Simulation summary

DFT (r2SCAN) gives P substituting for Si at the Sc3Si5(11-20)/Si(001) interface (at a coverage of 1.12 × 10¹⁴ atoms cm⁻²) (remark: an idealized interface; this method failed its lab check) an energy of the substitutional solute deep inside the Si region, relative to the primary interface site of 1.21 eV, a ΔE (substituting for Si in Si atomic layer 7, with respect to the main interfacial site) of 1.17 eV, an energy difference ΔE (substitutional site in the 3rd Si atomic plane minus main interfacial site) of 0.77 eV, a site energy w.r.t. the main interface site (substitutional, 1st Si atomic layer) of 0.40 eV, a relative energy when substituting for Si in the first Sc3Si5 atomic layer (main interface site = 0) of 0.22 eV and an energy to move the dopant from the main interface site to the Si site in the third atomic layer of Sc3Si5 of 0.00 eV.

DFT (r2SCAN) gives Si in place of Al or Ga at the interface of Al0.25Ga0.75N on GaN(0001) (2.85×10¹⁴ per cm²) a segregation energy E_seg from the GaN interior of 0.04 eV, a segregation energy E_seg from the Al0.25Ga0.75N interior of 0.00 eV and an impurity transfer energy from bulk GaN to bulk Al0.25Ga0.75N of 0.04 eV.

r2SCAN+rVV10 gives Pbca HfO2(010) on Fm-3m HfN(100) (remark: an idealized interface; this method failed its lab check) a relaxed-ion inverse interface capacitance of 0.6 m²/F and an excess equivalent oxide thickness Δteq with ions relaxed in the field of 0.2 Å.

HSE06 with spin–orbit coupling gives GaAs/GaAs0.8125P0.0625Sb0.125 on In0.3125Al0.6875P(001) a conduction band offset of GaAs0.8125P0.0625Sb0.125 with respect to GaAs of 0.001 eV, a valence band offset of GaAs with respect to GaAs0.8125P0.0625Sb0.125 of -0.199 eV, a calculated band gap of GaAs of 1.363 eV and a calculated band gap of GaAs0.8125P0.0625Sb0.125 of 1.164 eV.

r2SCAN+rVV10 with dielectric-dependent hybrid r2SCAN band edges predicts that InP(100) (F-43m) deposited on CdGeAs2(100) (I-42d), lattice match 3 (remark: not checked against measurements) has a valence band offset of InP with respect to CdGeAs2 of -0.51 eV and a conduction band offset of InP with respect to CdGeAs2 of 0.57 eV.

r2SCAN+rVV10 gives the AlInAs2(112) (P-4m2) [zincblende (110)]/LiZnN(110) (F-43m) interface a work of separation of 1.09 J/m^2, a minimum interfacial distance of 1.87 Å and an interface dipole potential step ΔV of 1.30 eV.

r2SCAN+rVV10 gives the ZnAs2(100) (P21/c)/CaGeN2(001) (I-42d) interface a work of separation of 1.41 J/m^2, a minimum interfacial distance of 1.87 Å and an interface dipole potential step ΔV of 0.23 eV.

HSE06 with spin–orbit coupling predicts that the Al0.125Ga0.875As0.5625Sb0.4375/In0.125Al0.875As0.5625Sb0.4375 heterojunction, coherently strained to (001)-oriented InP has a conduction band offset of In0.125Al0.875As0.5625Sb0.4375 with respect to Al0.125Ga0.875As0.5625Sb0.4375 of 0.378 eV, a valence band offset of Al0.125Ga0.875As0.5625Sb0.4375 with respect to In0.125Al0.875As0.5625Sb0.4375 of 0.335 eV, a calculated band gap of Al0.125Ga0.875As0.5625Sb0.4375 of 0.843 eV and a calculated band gap of In0.125Al0.875As0.5625Sb0.4375 of 1.556 eV.

HSE06 with spin–orbit coupling predicts that ZnSe/Zn0.0625Mg0.9375S on Cd0.375Mg0.625S(001) has a conduction band offset of Zn0.0625Mg0.9375S with respect to ZnSe of 0.533 eV, a valence band offset of ZnSe with respect to Zn0.0625Mg0.9375S of 1.543 eV, a calculated band gap of ZnSe of 2.225 eV and a calculated band gap of Zn0.0625Mg0.9375S of 4.301 eV.

r2SCAN+rVV10 with HSE06 band edges gives a ZrSi2(010) (Cmcm)/InSe(0001) (P63/mmc) Schottky contact (remark: this method failed a lab check: a barrier's change between two metals on one substrate) a barrier height ΦBn of 0.38 eV and a barrier height ΦBp of 0.74 eV.

DFT (r2SCAN) gives CdZnTe2(110) with an Y5Ge3 overlayer an areal energy density of the interface of -0.70 J/m^2.

r2SCAN+rVV10 predicts that a film of In(101) on β-NaFeO2-structured LiGaO2(010) (remark: this method failed a lab check: a work of adhesion's change between two substrates) has a work of separation of 0.96 J/m^2 and a W_adh (upper limit 2 × metal surface energy) of 0.96 J/m^2.